Calculated properties

Q: What does r²SCAN give for Y2Zr3Si4 (P41212)?
A: The ρ is 5.15 g/cm³, the energy relative to competing phases is -27 meV/atom, the E_coh per atom is 5.83 eV/atom and the total DOS at the Fermi energy is 0.64 per eV per atom.

Q: What does r²SCAN give for Zn2SeS (P-4m2)?
A: The ρ is 4.76 g/cm³, the energy relative to competing phases is 10 meV/atom and the E_coh per atom is 3.01 eV/atom.

Task: estimate the optB86b-vdW result for La3Ta2N6 (I4/mmm).
Answer: ρ 8.64 g/cm³, energy relative to competing phases -131 meV/atom and total DOS at the Fermi energy 0.20 per eV per atom

Task: estimate the r2SCAN+rVV10 result for BiIrSe (P213).
Answer: ρ 12.64 g/cm³, energy relative to competing phases -79 meV/atom and E_coh per atom 4.61 eV/atom
Experimentally, it has a density of 12.82 g/cm³ (pyrite type, 298 K, ordered, X-ray density).

Task: estimate the r2SCAN+rVV10 result for Pd3Te2 (Cmcm).
Answer: ρ 9.74 g/cm³, energy relative to competing phases 46 meV/atom, E_coh per atom 3.99 eV/atom and total DOS at the Fermi energy 0.53 per eV per atom
Experimentally, Pd3Te2 (Cmcm) has a density of 9.87 g/cm³ (Rh3Te2 type, X-ray density, X-ray diffraction).

Task: estimate the r²SCAN result for Ru6Ga5Ge (P-3m1).
Answer: ρ 10.54 g/cm³, energy relative to competing phases 0 meV/atom, E_coh per atom 4.98 eV/atom and total DOS at the Fermi energy 0.82 per eV per atom

Task: estimate the r2SCAN+D4 result for BiAs (R3m).
Answer: ρ 8.41 g/cm³, energy relative to competing phases -44 meV/atom and total DOS at the Fermi energy 0.02 per eV per atom

Task: estimate the r²SCAN result for CdIn2GeN4 (Pmn21).
Answer: ρ 6.80 g/cm³, energy relative to competing phases -3 meV/atom and E_coh per atom 3.70 eV/atom